First-principles data

With LAK on r2SCAN geometries, we obtain for a Ga atom (with a share of the trapped electrons; neighbours O at 1.86, 1.89 and 1.91 Å; nearest metal Ga at 2.53 Å; 1.38 Å from the defect) at an O vacancy (charge 0; the missing O was bonded to 2 Ga and 1 Zn; nearest metals Ga at 1.4 Å, Ga at 1.5 Å, Zn at 2.8 Å, In at 2.9 Å and In at 3.4 Å) in am-InGaZnO4 (remark: such values missed their lab check; a learned potential made the glass; includes a lasting rearrangement of the glass) a quadrupole coupling C_Q of ⁷¹Ga of -17.8 MHz and a field-gradient asymmetry η of 0.44.